formula  symmetry  case  theory  remark  result
TiS2  -  two-dimensional structure, +2% biaxial strain in its plane  GFN1-xTB (tight binding)  -  lowest zone-center optical phonon frequency (negative if imaginary) 182.2 cm⁻¹
Pd3Cu7  C2/m  +2.4% uniaxial strain along [001]  HSE06 hybrid DFT  -  mean density of states in a window of roughly ±0.2 eV centred on EF 0.214 states/eV per atom; strain energy 3.692 meV per atom; uniaxial stress (+ tensile, − compressive) 3.456 GPa
As4Te3  R-3m  +1.6% biaxial strain in the (0001) plane  GGA-PBEsol  -  atomic volume 25.3 A^3/atom
Pt3IrGe4  C2/m  -  HSE12s  -  calculated bandgap energy 0.00 eV
Co3Pd  P-6m2  no spin  PBEsol+SOC  -  mean density of states in a window of roughly ±0.2 eV centred on EF 3.104 states/eV per atom; energy difference ΔE relative to the calculation started from ferromagnetic (FM) order 280.5 meV per Co atom
Hg4Zn2SeTe5  Cm  -  PET-MAD-S 1.6 (machine-learned potential)  without LO-TO splitting  highest-frequency Γ mode without LO–TO splitting 177 cm⁻¹
FePd6Pt  P4/mmm  -  PET-OMat-S (machine-learned potential)  -  atomic volume 15.0 A^3/atom
CaMn2Sb2  P-3m1  +1% biaxial strain in the (0001) plane  GGA-PBEsol  not the ground state  atomic volume 23.1 A^3/atom